First-principles data

According to DFT-PBEsol, wurtzite manganese mononitride (+2% biaxial strain parallel to (0001), zero out-of-plane strain) has an average nearest-neighbor distance of 1.854 angstrom, a minimum first-shell coordination distance d_min of Mn of 1.854 angstrom and a distance from manganese to the furthest atom in its first coordination sphere of 1.866 angstrom.

At the DFT-r2SCAN level, Ti2IrPdSi4 in Pm (+3% biaxial strain in the (001) plane, other dimensions held) shows an average nearest-neighbor distance of 2.492 angstrom, a minimum first-shell coordination distance d_min of Si of 2.439 angstrom and a distance from silicon to the furthest atom in its first coordination sphere of 2.963 angstrom.

At the DFT-PBE level, CdHgBe3Se5 in Imm2 (+2.4% uniaxial deformation along [100], cell otherwise fixed) shows an average nearest-neighbor distance of 2.372 angstrom, a minimum first-shell coordination distance d_min of Hg of 2.685 angstrom and a distance from mercury to the furthest atom in its first coordination sphere of 2.686 angstrom.

At the DFT-PBEsol level, MnPtNi2 in Pmmm (remark: not the ground state; doubtful) shows an average nearest-neighbor distance of 2.517 angstrom, a lattice parameter b of 3.506 angstrom and a unit cell dimension c of 5.216 angstrom.

At the DFT-PBEsol level, a 2D sheet of LuLaTe6 (isotropic in-plane strain of -1.2%) shows an average nearest-neighbor distance of 3.079 angstrom, a geometric thickness (center to center of the outermost atoms) of 9.245 angstrom, a minimum first-shell coordination distance d_min of Te of 3.009 angstrom and a distance from tellurium to the furthest atom in its first coordination sphere of 3.358 angstrom.

At the DFT-PBE level, copper thiogallate in P3m1 (+2% biaxial strain parallel to (10-10), zero out-of-plane strain) shows an average nearest-neighbor distance of 2.308 angstrom, a minimum first-shell coordination distance d_min of S of 2.253 angstrom and a distance from sulfur to the furthest atom in its first coordination sphere of 2.455 angstrom.

At the DFT-PBE level, ordered In0.5Al0.5Sb in Cm (+1% biaxial strain parallel to (100), zero out-of-plane strain) shows an average nearest-neighbor distance of 2.868 angstrom, a minimum first-shell coordination distance d_min of In of 2.984 angstrom and a distance from indium to the furthest atom in its first coordination sphere of 3.860 angstrom.

According to DFT-PBEsol, NaTiAs in P4/nmm (same cell size and shape as NaMnAs) has an average nearest-neighbor distance of 2.667 angstrom and an average Ti-site bond length (4 nearest neighbors) of 2.551 angstrom.

At the DFT-PBE level, a 2D sheet of WMo2ReSe8 shows an average nearest-neighbor distance of 2.526 angstrom, a geometric thickness (center to center of the outermost atoms) of 3.408 angstrom, an a-axis lattice constant of 3.302 angstrom, a lattice parameter b of 11.61 angstrom and an average Se-site bond length (3 nearest neighbors) of 2.542 angstrom.

At the DFT-PBEsol level, LiAg2Ga in Fm-3m (on the lattice of LiAg2Al) shows an average nearest-neighbor distance of 2.706 angstrom and an average Ga-site bond length (8 nearest neighbors) of 2.706 angstrom.

At the DFT-PBEsol level, Ag4PdAuSn2 in Pm (same cell size and shape as Ag4PdNiSn2) shows an average nearest-neighbor distance of 2.799 angstrom and an average Au-site bond length (12 nearest neighbors) of 2.877 angstrom.

At the DFT-PBE level, titanium(IV) oxide in Pca21 (same cell size and shape as ZrO2) shows an average nearest-neighbor distance of 1.862 angstrom.

At the DFT-PBE level, Au2PbBi2 in Cmcm (same cell size and shape as Au2PbSb2) shows an average nearest-neighbor distance of 2.756 angstrom and an average Bi-site bond length (4 nearest neighbors) of 3.002 angstrom.

At the DFT-PBE level, double perovskite barium yttrium niobate (same cell size and shape as Ba2ScNbO6) shows an average nearest-neighbor distance of 2.186 angstrom and an average Y-site bond length (6 nearest neighbors) of 2.182 angstrom.

At the DFT-r2SCAN level, WMoGe2Si2 in Cm (+2.4% biaxial strain in the (010) plane, other dimensions held) shows an average nearest-neighbor distance of 2.654 angstrom, a minimum first-shell coordination distance d_min of Si of 2.647 angstrom and a distance from silicon to the furthest atom in its first coordination sphere of 2.829 angstrom.

According to DFT-PBE, CsKPdBr4 in Pmmm (shear strain of +2.25% between the [100] and [010] directions) has an average nearest-neighbor distance of 2.794 angstrom, a minimum first-shell coordination distance d_min of K of 3.480 angstrom and a distance from potassium to the furthest atom in its first coordination sphere of 3.559 angstrom.

According to DFT-PBEsol, Hf2BO in R-3m (same cell size and shape as Hf2CO) has an average nearest-neighbor distance of 2.279 angstrom and an average B-site bond length (6 nearest neighbors) of 2.267 angstrom.

According to DFT-PBE, WIrO6 in P4/mmm (+1% biaxial strain parallel to (100), zero out-of-plane strain) has an average nearest-neighbor distance of 1.908 angstrom, a minimum first-shell coordination distance d_min of Ir of 1.907 angstrom and a distance from iridium to the furthest atom in its first coordination sphere of 1.914 angstrom.

According to DFT-PBE, white tin (elemental tin) (+2% biaxial strain parallel to (001), zero out-of-plane strain) has an average nearest-neighbor distance of 3.131 angstrom, a minimum first-shell coordination distance d_min of Sn of 3.131 angstrom and a distance from tin to the furthest atom in its first coordination sphere of 3.228 angstrom.

At the DFT-r2SCAN level, CdZnSi2O6 in R3 (+4.5% biaxial strain in the (0001) plane, other dimensions held) shows an average nearest-neighbor distance of 1.882 angstrom, a minimum first-shell coordination distance d_min of Si of 1.788 angstrom and a distance from silicon to the furthest atom in its first coordination sphere of 1.914 angstrom.

According to DFT (LDA), a 2D sheet of vanadium(IV) sulfide (in-plane uniaxial ε = +0.75%, ⊥ shortest lattice translation) has an average nearest-neighbor distance of 2.310 angstrom, a geometric thickness (center to center of the outermost atoms) of 2.926 angstrom, a minimum first-shell coordination distance d_min of S of 2.310 angstrom, a distance from sulfur to the furthest atom in its first coordination sphere of 2.314 angstrom and an in-plane strain perpendicular to the loading direction of -0.093 %.

According to DFT-PBE, HfCu in P-6m2 (same cell size and shape as TiCu) has an average nearest-neighbor distance of 2.702 angstrom and an average Hf-site bond length (12 nearest neighbors) of 2.732 angstrom.

According to DFT-PBE, zinc monosulfide in R3m (shear strain of +4.5% between the [11-20] and [0001] directions) has an average nearest-neighbor distance of 2.350 angstrom, a minimum first-shell coordination distance d_min of S of 2.349 angstrom and a distance from sulfur to the furthest atom in its first coordination sphere of 2.369 angstrom.

At the DFT-r2SCAN level, cesium silicofluoride in Fm-3m (same cell size and shape as Tl2SiF6) shows an average nearest-neighbor distance of 1.987 angstrom and an average Cs-site bond length (12 nearest neighbors) of 3.014 angstrom.